Calculated properties

Task: estimate the rev-vdW-DF2 result for W on Hf's site in free-standing monolayer 1T-HfSe2 (remark: such values missed their lab check).
Answer: acceptor level (-1/0) above E$_v$ 0.29 eV, acceptor level (-1/0) below E$_c$ 0.28 eV and (0/-1) charge transition level relative to the vacuum level -5.41 eV

Q: What does optB88-vdW//rev-vdW-DF2 give for the reaction 7/2 IrSi(s) + Ir(acac)(CO)2(g) → 3/2 Ir3Si(s) + 2 SiO2(s) + 21/4 C(s) + 7/4 CH4(g) (acac: acetylacetonate) (remark: this method missed its lab check, putting depositions too far uphill)?
A: The ZPE-uncorrected reaction energy (electronic energies only) is -10.16 eV, the ΔG$_{rxn}$ (200 °C, each gas at 1 bar) is -9.80 eV, the ΔG$_{rxn}$ (300 °C, each gas at 1 bar) is -9.72 eV and the ΔG$_{rxn}$ (400 °C, each gas at 1 bar) is -9.62 eV.

Task: estimate the LAK on r²SCAN geometries result for an O atom (bonded to 3 In; to 4 In without the defect; 2.45 Å from the defect) at an O vacancy holding one H (charge -1; as H on metal; the missing O was bonded to 3 In and 1 Zn; nearest metals In at 2.1 Å, Zn at 2.3 Å, In at 2.5 Å, In at 2.8 Å and Ga at 3.0 Å) in amorphous form of InGaZnO$_4$ (remark: such values missed their lab check; a learned potential made the glass; it may ionize in a larger cell; metals trap two of the electrons, and in HSE06 such forms are almost never as stable as charge +1; includes a lasting rearrangement of the glass).
Answer: electric quadrupole coupling constant C_Q of the O-17 nucleus 5.69 MHz

Task: estimate the PBEsol result for wurtzite GaN doped with 4.17% Lu on the cation sites (fully relaxed, single Ga$_{46}$Lu$_2$N$_{48}$ SQS) (remark: not checked against measurements).
Answer: cell length a 3.203 Å and lattice parameter c 5.204 Å

Q: What does LDA on r²SCAN+rVV10 geometries give for a freestanding (110)-oriented nonpolar Pbcn ZrO$_2$ thin film with a thickness of 4 cation layers (planes indexed using lattice constants 5.0, 5.6, 5.2 Å, after adsorption of 3 H$_2$O on each face of the 39 Å² cell) (remark: not checked against measurements; the Pbcn crystal isn't quite a minimum; it may have no barrier to the lower form; only metastable)?
A: The total energy referenced to the bulk monoclinic (P21/c) crystal and isolated H$_2$O molecules at T = 0 K is 1.8 meV per cation.

Task: estimate the r2SCAN result for an In atom (neighbours O at 2.12, 2.20, 2.22, 2.25, 2.28 and 2.33 Å; nearest metal Zn at 3.15 Å; 4.9 Å from the defect) at an O vacancy (charge +1; the missing O was bonded to 2 In and 2 Ga; nearest metals In at 2.0 Å, In at 2.4 Å, Ga at 2.4 Å, Ga at 2.7 Å and Zn at 3.1 Å) in amorphous indium gallium zinc oxide with an atomic ratio of In:Ga:Zn = 2:3:1 (remark: a learned potential made the glass; it may ionize in a larger cell; this form is never the stable one in HSE06).
Answer: l = 0 component of the spin population in the atom's PAW augmentation sphere 0.005 electrons, p-projected spin density integrated over the atomic PAW sphere 0.001 electrons and d contribution to the atomic spin moment inside the PAW sphere 0.000 electrons

Q: What does DD-r²SCAN give for a vacancy of O next to interstitial H in bixbyite In2O3 (Ia-3) (net spin 0 μB at charge +3 and 1 μB at charge +2) (remark: one charge is never the lowest (negative U); the pair isn't bound at some charges; from an extrapolated curve; such values missed their lab check)?
A: The Franck–Condon relaxation energy in charge state +2 after a vertical transition from charge state +3 is 0.51 eV and the Huang-Rhys parameter for charge state +2, from the relaxed geometry of charge state +3 is 18.

Q: What does transition-state theory on HSE06-D3(BJ)//r²SCAN+rVV10 give for HfCl4 adsorbed on a full inhibitor layer of acetylacetone (enol) (bound by Hacac + NH2* → C5H7O2* + NH3; 3.4 per nm²) on amorphous Si$_3$N$_4$ surface with 4.3 NH$_2$ nm⁻² and 4.3 NH nm⁻² (simulation cell cross-section 1.16 nm²) (remark: not checked against measurements; one patch of a glass that a learned potential made; the slab has a lower form; with estimated vibrations)?
A: The activation energy of non-dissociative desorption at 250 °C (Arrhenius) is 1.49 eV, the common logarithm of k$_{des}$ in s⁻¹ for the molecularly adsorbed species leaving intact at 150 °C is 1.1, the common logarithm of k$_{des}$ in s⁻¹ for the molecularly adsorbed species leaving intact at 250 °C is 4.5 and the common logarithm of k$_{des}$ in s⁻¹ for the molecularly adsorbed species leaving intact at 350 °C is 6.8.

Task: estimate the r²SCAN-D4//ωB97X-D3(BJ) result for the gas-phase dissociative electron attachment e⁻ + AlMeI2 → AlI2 + CH3⁻ (remark: not checked against measurements).
Answer: thermodynamic energy threshold E$_{thr}$ at 0 K 3.25 eV

Task: estimate the ωB97M-V//ωB97X-D3(BJ) result for gaseous CoOI (name: iodooxocobalt).
Answer: Co 3d weight in the excess-electron MO of the relaxed anion 58 %, Co 4s weight in the excess-electron MO of the relaxed anion 29 %, O 2p weight in the excess-electron MO of the relaxed anion 11 % and root-mean-square (RMS) radius of the orbital occupied by the extra electron in the geometry-optimized anion 1.3 Å

Q: What does HSE06 give for a substitutional Cu impurity at the W site (CuW) in 2H-WS$_2$ (remark: less sure for a partly filled d or f shell; a lower state may be missing; this method missed its lab check)?
A: The double acceptor level (-2/-1) above E$_v$ is 1.17 eV and the double acceptor level (-2/-1) below E$_c$ is 0.42 eV.

Q: What does r2SCAN give for a Si dangling bond with three Si back-bonds in the near-interface region of Si(001) covered by Al$_2$O$_3$ (0.5 Å into the Si from interface 2, the lower (001) face of Si against Al2O3, total charge 0, reaction: Si• + HF → Si-F + H) (remark: one path at one site in one model; the released atom ends up bonded, not free; an end point may not be fully relaxed; not checked against measurements)?
A: The energy of the initial state with respect to the neutral dangling bond plus free HF is -0.42 eV and the ΔE$_{rxn}$ (separated reactants → separated products) is 0.10 eV.